GaInO₄Zn (R3m), rhodium atom occupying a zinc lattice site (Rh_Zn); r²SCAN with HSE06 band edges (remark: less sure for a partly filled d or f shell; the host's gap may be too narrow); (+/2+) CTL above the VBM 1.40 eV; (+/2+) CTL below the CBM 1.62 eV; (0/+) CTL above the VBM 2.97 eV; (0/+) CTL below the CBM 0.06 eV
aqueous-phase [Mn(HO₂)₂(H₂O)₄], octahedral, sextet, ligand bound by 2 O, protonated at O ×2; ligand, in any protonation state: peroxide; ωB97M-V/SMD//B3LYP-D4 with 12 explicit outer waters; summed IAO partial charge of the outer waters 0.01 e
hydrogen interstitial (H_i) in amorphous In-Zn oxide with In:Zn = 1:5, sample average; HISS (remark: a learned potential made the glass; not checked against measurements; some of its traps are shallow in r2SCAN, and may ionise in a larger cell); depth of the thermodynamic transition level ε(+1/-1) below the CBM, using the most stable site for each charge -0.48 eV
H loss from adsorbed Ni(CH₂CHCH₂) to give Ni(CH₂CHCH)* and H* on Al/Ni-terminated NiAl(110) with 12.8 atoms/nm² of predeposited Al, lateral cell area: 0.94 nm²; rev-vdW-DF2 (remark: this method missed its lab check on clean surfaces' barriers; the barrier may be too high, as the path starts above the reactants' lowest state; the surface itself rearranges; the barrier may be too low, as DFT didn't follow the whole path); intrinsic activation energy of the surface step, from the adsorbed reactant 1.87 eV; E_a of the reverse step, with the products adsorbed apart as the reference 1.15 eV
diamond cubic Si (Fd3̄m), fluorine–gold complex (Fᵢ–Au_Si), charge 0, spin 1, about Cs symmetry, nucleus: Si with 4 Si at 2.36 Å, 3.71 Å from the atom with the most spin, mean of 4 alike; DD-PBE0 on HSE06 geometries (remark: the ground state is unsure; the isotropic part lacks core polarization); ²⁹Si isotropic hf coupling (A_xx + A_yy + A_zz)/3 -8.01 MHz; ²⁹Si anisotropic HFCC A_aniso (A∥ = A_iso + 2A_aniso) -1.39 MHz
non-crystalline SiO₂ with 4.1 surface OH groups per square nanometer, reaction O-H* + MoOCl4 → O-MoOCl3* + HCl at a full inhibitor layer of trimethoxy(propyl)silane (bound by Si(nPr)(OMe)3 + H* → SiC5H13O2* + CH4O; 2.8 per nm²), slab cell with a surface area of 1.45 nm²; HSE06-D3(BJ)//r²SCAN+rVV10 (remark: not checked against measurements; one patch of a glass that a learned potential made; the slab has a lower form); E_TS relative to the separated reactants 2.54 eV; barrier height measured from the adsorbed state 3.16 eV; transition-state energy difference between the inhibited and uninhibited surfaces (inhibited − uninhibited, each at its best site) 2.95 eV; final-state energy with products adsorbed, relative to reactants at infinite separation 2.10 eV; reaction energy from the separated reactants to the separated products 1.18 eV
polar orthorhombic (Pca2_1) Hf₀.₅Zr₀.₅O₂, Ge on 3.12% of cation sites, uncompensated O vacancies on 3.12% of O sites, cell and ions relaxed to zero stress, single Zr₁₆Hf₁₅GeO₆₂ SQS cell; PBEsol (remark: not checked against measurements); mean strain-clamped static permittivity, electronic plus ionic 24.8; average high-frequency dielectric constant ε_∞ 5.61; low-frequency dielectric constant along [100], the long axis, at constant strain 21.3; static dielectric constant along b at fixed strain 27.3; clamped static relative permittivity along the polar axis c 25.8
CH3OH adsorbed on Rh(111) precovered with 6.0 Cl per nm², 1.01 nm² cell; rev-vdW-DF2; net charge of the adsorbed species by Bader analysis 0.09 e; work function shift upon adsorption -0.48 eV; highest unscaled harmonic adsorbate frequency ω_max 3471 cm⁻¹
Zr-doped InGaZnO₄ (R3m, 11.1% of In sites substituted, 1.4×10²¹ cm⁻³), gallium and zinc occupying different crystal layers, neutral dopant superlattice, r2SCAN cell parameters of the undoped host, SOC excluded; HSE06 on r²SCAN geometries (remark: this method missed its lab check); calculated band-gap change ΔE_g for jellium electron doping of the pure host to the same carrier concentration -0.130 eV; optical gap widening in a charged cell of the undoped host with as many extra electrons and a uniform positive background 1.257 eV; m*_opt (undoped host + jellium, same electron concentration) 0.443 m_e; unscreened plasma frequency of the undoped host with the same number of electrons in a jellium background 2.06 eV
HF adsorbed on unsupported graphene, adsorbed without dissociation, 0.77/nm²; rev-vdW-DF2//r²SCAN+rVV10 (remark: not checked against measurements); energy of adsorption, negative when adsorption is favorable -0.13 eV
a-InZnO (In:Zn = 5:1), O atom (bonded to 3 In; 2.92 Å from the defect) (the higher in coupling of 2 such) at interstitial H (charge -1; as H on metal; nearest metals In at 1.8 Å, In at 2.6 Å, In at 2.7 Å, In at 3.0 Å and In at 3.1 Å); r2SCAN (remark: such values missed their lab check; a learned potential made the glass; usually not the lowest form at this charge); ¹⁷O quadrupolar coupling constant C_Q 4.70 MHz; quadrupolar asymmetry parameter η_Q 0.55
the aqueous cleavage of the Hf-N bond of Hf(OH)3-NH2 (a cluster model of the oxidised surface of a nitride of Hf) by acid hydrolysis with H3O⁺, 3 further explicit waters, etchant at 1 mol/L, hydrolysis; ωB97M-V/C-PCM//B3LYP-D4 (remark: this method missed its lab check; the change with temperature is unreliable; the metal has fewer neighbors than in many solids, so may react far more easily than its film; the metal may hold too few waters; ωB97M-V's barriers on metals are below measured ones); log10 of the Eyring rate constant per bond (s⁻¹) at 80 °C and 1 M etchant 2.6; log10 of the Eyring rate constant per bond (s⁻¹) at 160 °C and 1 M etchant 4.5
Mo impurity at the Ru(0001)/Ti(0001) CSL interface, substituting on the most open Ru site, one solute atom per 1.01 nm², matched at 16:13 surface cells, rotated by 13.9°, Ti strained by 2.2% and 2.2%; r2SCAN (remark: not checked against measurements; an idealized interface, with no sites tried inside the Ti); segregation energy relative to a substitutional site in bulk Ru (negative = favorable segregation) 0.42 eV
orthorhombic N₅Ta₃, oxygen atom occupying a nitrogen lattice site (O_N), 8f position, CN = 3 (Ta), average neighbour distance 2.01 Å; DD-RSH-CAM + a hydrogenic model with r²SCAN's band mass (remark: this method missed its lab check); (0/+) CTL above the VBM 2.30 eV; (0/+) CTL below the CBM 0.00 eV
W (Im3̄m); RPBE on rescaled r²SCAN geometries (remark: not checked against measurements); ballistic conductance per cross-sectional area of the bulk crystal for [111] transport at 300 K 0.862 ×10¹⁵ S/m²
non-crystalline HfO₂ with 6.7 surface OH groups per square nanometer, reaction O-H* + Hf(NMe2)4 → O-Hf(NMe2)3* + HNMe2 (Hf(NMe2)4 = tetrakis(dimethylamido)hafnium) at a full inhibitor layer of pivalic acid (bound by tBuCOOH + OH* → C5H9O2* + H2O; 3.3 per nm²), slab cell with a surface area of 1.19 nm²; HSE06-D3(BJ)//r²SCAN+rVV10 (remark: not checked against measurements; a surface atom is drawn up, over an unknown barrier; an unconfirmed saddle; one patch of a glass that a learned potential made); E_TS relative to the separated reactants 1.90 eV; barrier height measured from the adsorbed state 2.57 eV; transition-state energy difference between the inhibited and uninhibited surfaces (inhibited − uninhibited, each at its best site) 3.96 eV
single sodium atom on the (100) face of copper; r²SCAN+rVV10; shortest interatomic distance to Cu at the top of the lowest hopping barrier 2.72 Å; perpendicular height at the transition state for the most favourable hop, referenced to the clean surface's highest atom 2.40 Å; Bader charge at the saddle point of the lowest-barrier hop 0.83 e; absolute Hirshfeld spin moment of the adatom at the saddle point of the easiest hop 0.00 Bohr magnetons
PCl₃ adsorbed on the Ir(111)(2×2)-O surface with O in fcc hollows at 1/4 ML, adsorbed without dissociation, 0.98/nm²; vdW-DF2 (remark: at best metastable, as a reacted form is lower in r2SCAN+rVV10); length of the shortest adsorbate-to-surface P-Ir bond 2.25 Å
Ru_4 on TiN(111) whose next N layer is fully replaced by O, lowest total energy among the structures sampled, no cluster-surface reaction; r²SCAN+rVV10 (remark: this method missed its lab check; an idealized termination); E_b/n relative to isolated adatoms (positive = attractive) 0.72 eV; single-atom removal energy, referenced to an isolated adatom on the surface 1.77 eV; energy per atom relative to the bulk metal 3.06 eV; cluster binding energy per atom with respect to atoms in vacuum (> 0 if bound) 3.61 eV
reaction MoCp2* → Mo(cyclo[CCHCHCHCH])(Cp)* + H* on Mo(111); optB88-vdW//rev-vdW-DF2 (remark: this method puts whole depositions too far uphill); reaction energy at infinite separation of the adsorbed species -0.19 eV
pristine (0001) facet of hexagonal-phase La₂O₃, Hf atom (in Cl3Hf; bonded to 3 Cl, and to 2 O of the surface) of the adsorbed product of the step HfCl4 → HfCl3* + Cl*, coverage = 0.83/nm2; HSE06 ΔSCF on r²SCAN+rVV10 geometries (remark: its lab check passed, but had no case like this; its calibration, in a metal, may not carry over; the product may have lower forms; a little less sure, as it converged slowly; less sure for a transition metal in a compound); Hf 4f7/2 core-electron binding energy (CEBE) from the adsorbate-free substrate's vacuum level on a scale anchored to one measured line 20.85 eV
gas-phase protolysis Ru(CH3)Cp(CO)2 + HCl → RuCpCl(CO)2 + CH4; ωB97M-V on a saddle from the learned potential OrbMol-v2 (remark: not checked against measurements; DFT didn't confirm this saddle); ΔE_el(separated reactants → TS) for step 2 of 2 on the singlet potential energy surface 58.9 kJ/mol
a free-standing (100) film of 4 cation layers cut from antipolar orthorhombic (Pbca) ZrO2, indexed on a 10.1 × 5.3 × 5.1 Å cell, bare; one-shot HSE06 on r²SCAN+rVV10 orbitals and geometries (remark: not checked against measurements; the k-mesh can miss a band edge); ionisation potential averaged over the two faces 8.14 eV; χ (mean of both faces) 2.87 eV; calculated bandgap energy (counting any surface states) 5.27 eV
gas-phase EI fragmentation PtF₆ + e⁻ → [PtF₅]⁺ + F + 2e⁻; ωB97M-V//ωB97X-D3(BJ) (remark: not checked against measurements); E_th (thermochemical, 0 K) 15.16 eV
threefold-coordinated Ga atom with one dangling bond and three As neighbours, near the interface between Al₂O₃ and In₀.₅Ga₀.₅As(110), interface 1 (upper (110) face of In₀.₅Ga₀.₅As under Al₂O₃), 1.1 Å into In₀.₅Ga₀.₅As; HISS (remark: one site in one model; a charge may be bound only by the small cell; the same calculation in HSE06 failed its lab check on Si and SiC); U_eff (q = 0) -0.11 eV
single Ru adatom on the Ta(110) surface whose outermost layer is one-quarter Al; transition-state theory on PBEsol with r²SCAN+rVV10's prefactor (remark: not checked against measurements; the added element's arrangement is assumed; the prefactor is assumed, and may be tenfold off); exchange frequency per pathway with a surface atom at 25 °C 1.3e-08 s⁻¹; exchange frequency per pathway with a surface atom at 100 °C 0.00016 s⁻¹; exchange frequency per pathway with a surface atom at 250 °C 7.7 s⁻¹; exchange frequency per pathway with a surface atom at 400 °C 3000 s⁻¹
gas-phase dissociation AlHPh⁺ → AlPh⁺ + H; ωB97M-V//ωB97X-D3(BJ) (remark: not checked against measurements); ΔE_diss(0 K) 3.08 eV
non-crystalline TiO₂ with 4.1 surface OH groups per square nanometer, reaction MoCl5 → MoCl4* + Cl* at a full inhibitor layer of butanethiol (bound by BuSH + OH* → C4H9S* + H2O; 2.7 per nm²), less one molecule per cell,, slab cell with a surface area of 1.46 nm²; HSE06-D3(BJ)//r²SCAN+rVV10 (remark: not checked against measurements; from a constrained structure, not a true saddle; one patch of a glass that a learned potential made; the top may be a constrained point on the way into the layer); E_TS relative to the separated reactants -0.74 eV; transition-state energy difference between the inhibited and uninhibited surfaces (inhibited − uninhibited, each at its best site) 0.83 eV
V_O with 2 added F near the a-Al₂O₃/a-SiO₂ interface, at a depth of 1.2 Å in amorphous Al₂O₃ from interface 1; r2SCAN (remark: one site in one model; a nearby site is lower; a lower state of another sort isn't counted; includes a wider rearrangement of the stack; a lower structure may be missing; not checked against measurements); E_b relative to 2 free F atoms (positive if bound), E_F at the VBM of a-Al₂O₃ 8.08 eV; passivation energy gain relative to 2 free F atoms (positive = bound), for a midgap Fermi level in a-Al₂O₃ 12.45 eV
InGaZnO₄ (R3m) with [Sn_In] = 4.9×10²⁰ cm⁻³ (4% of all In sites), gallium and zinc occupying different crystal layers, neutral dopant superlattice, r2SCAN cell parameters of the undoped host, SOC excluded; r2SCAN (remark: not checked against measurements); E_F relative to the CB edge (undoped host, equal number of excess electrons, jellium countercharge) 0.789 eV
Ge(100)-(2×1):H with one H per dimer atom, reaction Ge2H6 → GeH2(GeH3)* + H*, 1.28 nm² slab cell, gas phase at 10 Pa; transition-state theory on optB88-vdW//r²SCAN+rVV10 (remark: r2SCAN+rVV10 missed its lab check on sticking probabilities; with estimated vibrations); log10 k_fwd (k_fwd in s⁻¹, adsorbed reactant) at 250 °C -2.4
S substituting for Si at the coincidence interface of tetragonal MoSi2(110) with N-terminated WC-type TaN(0001), substituting on the most compressed Si site, one solute atom per 0.71 nm², matched at 4:9 surface cells, rotated by 0.1°, TaN strained by 2.8% and 2.5%; r2SCAN (remark: not checked against measurements; an idealized interface, with no sites tried inside the TaN; the solute relaxes over 1 Å off that site); bulk-to-segregation-site energy difference for the solute, substitutional in bulk MoSi₂ as reference (negative = exothermic segregation) 0.11 eV